DFT results

Task: estimate the HSE06 on r²SCAN geometries result for a Zn atom (bonded to 4 O; 3.63 Å from the defect) at an O vacancy holding two H (charge +2; as one H on metal and a hydroxyl; the missing O was bonded to 4 In; nearest metals In at 2.2 Å, In at 2.2 Å, In at 2.5 Å, Zn at 3.0 Å and In at 3.1 Å) in amorphous In-Ga-Zn oxide (In:Ga:Zn = 2:1:3) (remark: such values missed their lab check; a learned potential made the glass; includes a lasting rearrangement of the glass).
Answer: electric quadrupole interaction constant C_Q(⁶⁷Zn) 16.3 MHz

Q: What does LAK with a full core hole on r²SCAN geometries give for an O atom (neighbours In at 2.13 Å (which has 5 O), In at 2.14 Å (6 O), In at 2.26 Å (5 O)) in amorphous In2O3 (defect-free, quenched sample 5, 1 eV broadening, energy scale calibrated to ZnO's measured peak) (remark: such values missed their lab check; a learned potential made the glass)?
A: The O K-edge absorption onset at a cross section of 0.25 Mb is 530.89 eV, the center of mass of the O K-edge XAS spectrum between 528 and 548 eV is 538.20 eV, the O K-edge XAS peak position (1st of 3 peaks) is 532.9 eV, the position of the 2nd of 3 oxygen K-edge absorption peaks is 538.5 eV and the energy position of peak 3 of 3 in the O K-edge absorption spectrum is 545.7 eV.

Q: What does rev-vdW-DF2 give for the band of the Si-O stretch of O bonded to Ge and Si (mixed with the Ge-O stretch of O bonded to Ge and Si; one mode per cell) at the reacting site after the step Ge-O-H* + HfCl4 → Ge-O-HfCl3* + HCl (earlier: GeCl4 binds at O-H and loses Cl as HCl, then H2O replaces the grafted group's Cl with OH, releasing HCl (three times)) on SiO$_2$(101) (α-cristobalite, 4.9 single silanols/nm²) (A$_{cell}$ = 1.6 nm²) (remark: not checked against measurements; the product may have lower forms)?
A: The infrared band strength per cell for out-of-plane polarisation is 230 km/mol.

Task: estimate the ωB97M-V/SMD//B3LYP-D4 result for aqueous-phase scission of the indium–nitrogen bond in In(OH)$_2$(H$_2$O)-NHIn(OH)$_2$(H$_2$O) (a molecular model for InN) by the OH⁻ ion (extra explicit H2O: 3, etchant: 1 mol/L, reaction type: hydrolysis) (remark: this method missed its lab check; the change with temperature is unreliable; the metal has fewer neighbors than in many solids, so may react far more easily than its film; the metal may hold too few waters; ωB97M-V's barriers on metals are below measured ones; forms with a further bridge, which can be much lower, were left out).
Answer: log10 k (Eyring, per bond, k in s⁻¹, 80 °C, 1 M etchant) 3.9